Simulation summary

With optB88-vdW, we obtain for the (0001) facet of CaMg₃ [P6₃/mmc] (10.6 Å film) (remark: doubtful) a DOS near E_F (about ±0.2 eV) of 0.607 states/eV per atom.

With HSE03, we obtain for the (110) surface of ScZrRuFe [F-43m] (6.7 Å film) a DOS near E_F (about ±0.2 eV) of 0.487 states/eV per atom, a spin polarization near the Fermi level of -7.45 % and a largest local spin magnetic moment μ_spin of 2.746 Bohr magnetons.

Calculations on the (100) facet of HfTaSi [P4/nmm] (11.3 Å film) with HSE yield a DOS near E_F (about ±0.2 eV) of 0.490 states/eV per atom.

With LDA, we obtain for the (100) surface of Mg2Ga2Al3 [C2/m] (14.2 Å film) a DOS near E_F (about ±0.2 eV) of 0.370 states/eV per atom.

Calculations on the (100) facet of MoRh₂ [Pnma] (4.7 Å film) with r2SCAN+D3(BJ) yield a DOS near E_F (about ±0.2 eV) of 1.013 states/eV per atom.

Calculations on the (001) surface of Sc2SiSe [Cmcm] (7.4 Å film) with LDA (remark: doubtful: the average over energy may be far from the value at the Fermi level itself, and can even change the other way) yield a DOS near E_F (about ±0.2 eV) of 0.713 states/eV per atom.

Calculations on the (11-20) surface of BaMgCu2 [R-3m] (4.5 Å film) with GGA-PBEsol (remark: doubtful) yield a DOS near E_F (about ±0.2 eV) of 0.392 states/eV per atom.

Calculations on the (112̄0) facet of Ba₂PtPdGa₆ [R3̄m] (13.1 Å film) with WC (remark: doubtful: the cells may differ in a second way, such as a distortion that only some of them made, so their differences needn't come from the stated change) yield a DOS near E_F (about ±0.2 eV) of 0.354 states/eV per atom.